Calculated properties

- surface-hydroxylated (1̄11)-oriented monoclinic HfO₂ carrying 2.3 terminally bound and 2.3 bridged OH per nm², reaction MoCl5 → MoCl4* + Cl*, 1.31 nm² supercell, gas pressure 10 Pa: transition-state theory on HSE06-D3(BJ)//r2SCAN+rVV10 (remark: r2SCAN+rVV10 missed its lab check on sticking probabilities; a higher saddle may lie on the way; an unconfirmed saddle; from a constrained structure, not a true saddle; includes a rearrangement of the surface; other bonds change too; the saddle covers only part of the step; the saddle may be that of another motion) Arrhenius activation energy for reaction from the adsorbed state (250 °C) 0.26 eV, log10 of the surface reaction rate constant relative to the adsorbed state, k in s⁻¹, T = 250 °C 10.1, base-10 logarithm of the per-site forward rate in s⁻¹ at 250 °C, assuming no reverse reaction 4.1